## YNiAs (P-6m2)
r2SCAN meta-GGA results
shortest Ni–As distance: 2.31 Å
shortest Y–Ni distance: 3.04 Å